An O atom (bonded to 1 In and 3 Zn at 1.90 to 2.64 Å) in amorphous phase of In-Ga-Zn-O with 5:1:3 cation stoichiometry (defect-free, melt-quenched sample 6) was studied in r²SCAN (remark: such values missed their lab check; a learned potential made the glass), where its C_Q(¹⁷O) equals 5.45 MHz and its asymmetry parameter η of the electric field gradient tensor equals 0.47.
Within r²SCAN, Zn diffusion by exchange with a vacancy in iridium oxide in P42/mnm (substitutional on the Ir site, paired with V_Ir) (remark: this method missed its lab check; a structure wasn't relaxed in its final electronic state) is found to have an activation energy for diffusion with a frozen-in vacancy concentration of 4.21 eV.
The point defect Co(Ti) in rutile titanium dioxide (charge +2, spin 3/2, about Cs symmetry, nucleus: Co with 6 O at 1.81 to 1.91 Å, part of the defect, 1.83 Å from the atom with the most spin) was studied in HSE06 (remark: transition-metal guests' couplings missed their lab check; a lower, rearranged state exists; the orbital term is left out, and may be large), where its isotropic HFC a_iso for cobalt-59 equals -59.1 MHz and its anisotropic ⁵⁹Co hyperfine parameter b (A∥ = a + 2b) equals -15.3 MHz.
Lead on the silicon site at the undissociated screw dislocation in silicon in Fd-3m (Burgers vector 1/2⟨110⟩, line along ⟨110⟩, core structure: glide set, reconstructed with a double period, one defect per 15.4 Å of line) was studied in r²SCAN (remark: this method missed its lab check), where its binding energy to the dislocation in charge state 0 (positive = attractive) equals 0.42 eV.
the reaction CH3CH2OH* → CH3CHOH* + H* on Mo(110) precovered with 10.7 O per nm² (1.12 nm² cell) was studied in RPBE//rev-vdW-DF2 (remark: the layer rearranges into a lower form than its reference; the layer has a lower arrangement that the search missed), where its reverse activation energy relative to the separately adsorbed products equals 1.18 eV.
Within r²SCAN, an Si atom inserted into amorphous Cu50Zr50 (initially placed in the largest voids and relaxed, averaged over sites) (remark: this method missed its lab check; a learned potential made the glass; single hops understate the barrier to diffusion) is found to have a minimum migration energy for one hop of 0.90 eV.
the aqueous cleavage of the Si-C bond of SiF3-C2H5 (a cluster model of a low-k film, as made or after a plasma) by acid hydrolysis with H3O⁺ (3 further explicit waters, etchant at 1 mol/L, associative path) was studied in ωB97M-V/SMD//B3LYP-D4 (remark: this method missed its lab check; probably too high, as the hydronium must stay beside the bond), where its gas-phase ΔE_el part of the activation Gibbs energy at 25 °C equals 198.2 kJ/mol, its contribution of implicit solvation to the free energy of activation at 25 °C equals -81.2 kJ/mol, its ZPE part of the Gibbs barrier (25 °C) equals 4.2 kJ/mol, its thermal enthalpy contribution to the Gibbs free energy of activation at 25 °C equals -7.0 kJ/mol and its entropy correction (-TΔS) to the Gibbs activation energy at 25 °C equals 68.0 kJ/mol.
An O atom (bonded to 1 In, 1 Ga and 1 Zn; 2.73 Å from the defect) at an O vacancy (charge 0; the missing O was bonded to 1 Ga and 3 Zn; nearest metals Ga at 1.4 Å, Zn at 1.7 Å, Zn at 1.7 Å, Zn at 2.3 Å and Zn at 3.3 Å) in amorphous phase of In-Ga-Zn-O with 1:1:2 cation stoichiometry was studied in r²SCAN (remark: not checked against measurements; a learned potential made the glass; with the core hole its sign may differ), where its ΔE_B(O 1s, initial state) with respect to the pristine-film O average equals -0.40 eV and its ΔE_B(O 1s, initial state) with respect to the same site in the defect-free cell equals -0.01 eV.
A C atom (in C2H5Ga; bonded to 3 H and C) of the adsorbed product of the step O-H* + O-GaEt2* → (O)2GaEt* + C2H6 (earlier: GaEt3 binds at O-H and loses Et as C2H6) on hydroxylated α-Al2O3(0001) surface with 15.3 bridging OH groups per nm² (adsorbed at a surface density of 0.73 × 10¹⁴ per cm²) was studied in r2SCAN ΔSCF on r2SCAN+rVV10 geometries (remark: its lab check passed, but had no case like this; the product may have lower forms), where its C 1s BE (vs. E_vac of the adsorbate-free surface, one-point calibration to experiment) equals 289.46 eV.
bond scission in CH3* yielding CH2* + H* on Si-terminated NbSi2(10-12) after adsorption of an additional 11.7 Si atoms nm⁻² (in-plane cell area 1.53 nm²) was studied in harmonic transition-state theory on r2SCAN+rVV10//rev-vdW-DF2 (remark: the same calculation in rev-vdW-DF2 missed its lab check on clean surfaces' barriers; the layer has a lower arrangement that the search missed), where its log10 of the forward rate constant in s⁻¹ at 200 °C equals -5.4, its log10 of the forward rate constant in s⁻¹ at 300 °C equals -2.1, its log10 of the forward rate constant in s⁻¹ at 400 °C equals 0.2 and its base-10 logarithm of the per-site reverse rate constant in s⁻¹ at 300 °C and unit coverages equals -4.3.
Within a mean-field microkinetic model on r2SCAN+rVV10//rev-vdW-DF2 (worse than guessing on published processes), thermal ALD Ir on Ir(100) (precursor: IrCp(CO)2, reactant: H2) (doses: 10 Pa for 2 s then 100 Pa for 10 s, with 5 s purges) (remark: this model missed its lab check; the precursor already loosens a ligand as it lands; the model has no sink for the precursor's carbon, so any that stays limits growth; no growth of Ir; that may be false, as this functional puts deposition too far uphill) is found to have a net Ir gain per ALD cycle at a substrate temperature of 100 °C of 0.041 atoms/nm² and a net Ir gain per ALD cycle at a substrate temperature of 200 °C of 0.0055 atoms/nm².
Within r²SCAN, an O atom (bonded to 2 In and 2 Ga; 3.65 Å from the defect) at an O vacancy (charge 0; the missing O was bonded to 2 In and 1 Ga; nearest metals Ga at 1.6 Å, In at 2.0 Å, In at 2.6 Å, In at 3.1 Å and In at 3.4 Å) in amorphous In-Ga oxide (In:Ga = 2:1) (remark: not checked against measurements; a learned potential made the glass; with the core hole its sign may differ) is found to have a ΔE_B(O 1s, initial state) with respect to the pristine-film O average of 0.25 eV and a ΔE_B(O 1s, initial state) with respect to the same site in the defect-free cell of -0.14 eV.